Simulation summary

V_Mn (q = 0) in Ir1 Mn1 Rh1 Ta1 in I-4m2, #119 (32-atom cell) was studied in DFT-PBEsol, where its mean radial displacement of the defect's first coordination shell (positive outward) equals -0.026 angstrom and its maximum host-atom displacement Δr_max equals 0.135 angstrom.

Within MS-B86bl, B2 IrAl in Pm-3m, #221 is found to have a mean density of states in a window of roughly ±0.4 eV centred on EF of 0.344 states/eV per atom.

Au1 Ir1 Sr4 in P4/mmm, #123 was studied in DFT-PBEsol, where its bulk elastic modulus equals 36 GPa.

A (110)-oriented surface of Ru1 Ta3 W2 in P4/mmm, #123 (9.0 Å film) was studied in r²SCAN+SOC, where its vacuum work function equals 4.72 eV.

Ag substituting for Pb in Na2PbI4 in Cmmm (1 in 4) was studied in DD-PBE0, where its calculated largest eigenvalue gap in the neighborhood of the Fermi level equals 2.947 eV, its calculated energy gap between occupied and unoccupied states equals 0.994 eV, its total spin magnetic moment of the cell equals 1 μ_B and its largest on-site spin moment equals 0.209 μ_B.

Within rev-vdW-DF2, a (100)-oriented surface of Au2 Cu4 Pt3 in C2/m, #12 (8.0 Å film) is found to have a calculated band gap of 0.00 eV.

Within r²SCAN+rVV10, P_S (site 4 of 8) in Nb1 S8 Ta2 W1 in P3m1, #156 (1 in 32) is found to have a lattice parameter a of 3.291 angstrom, a lattice constant c of 24.68 angstrom, a mean dopant–neighbour distance over the 3 closest atoms of 2.446 angstrom and a relative change in volume per atom of 0.070 %.

Zn_Ag (q = 0) (next to 12 Ag, 1 Ca and 1 Zn) in Ag11 Ca1 Zn1 in P-1, #2 (26-atom cell) was studied in DFT (r2SCAN), where its mean radial displacement of the defect's first coordination shell (positive outward) equals -0.009 angstrom and its maximum host-atom displacement Δr_max equals 0.151 angstrom.

Ag1 Cu2 Pt1 in R-3m, #166 was studied in DFT-PBEsol, where its mean density of states in a window of roughly ±0.2 eV centred on EF equals 0.347 states/eV per atom, its G_Hill equals 63.59 GPa, its aggregate Young's modulus Y (VRH) equals 170.4 GPa, its C11 equals 297.8 GPa, its C12 equals 130.8 GPa and its C13 equals 117.2 GPa.

V_Zr (q = 0) (4-fold site) in O8 Pb1 Zr3 in I-42m, #121 (24-atom cell) was studied in DFT-PBEsol, where its total spin magnetic moment of the cell equals 4 μ_B and its largest on-site spin moment equals 0.610 μ_B.

Hf5CN4 in C2/m was studied in optB88-vdW (remark: doubtful: it includes the strain energy of another functional's geometry), where its E_form equals -1.91 eV/atom.

Within r²SCAN+D3(BJ), Nb1 Se2 Te2 Zr1 in P2/m, #10 is found to have a mean density of states in a window of roughly ±0.4 eV centred on EF of 0.510 states/eV per atom.